Simulation summary

* interstitial O at the (8 -9 1 12)/(3 2 -5 -18) asymmetric grain boundary (64°) of hcp Ru, site ranked 1 of 159 from the most stable by a learned potential, 0.8 solute atoms per nm²: RPBE (remark: not checked against measurements) energy of segregation from the most favorable bulk Ru site (negative for exothermic segregation) -2.61 eV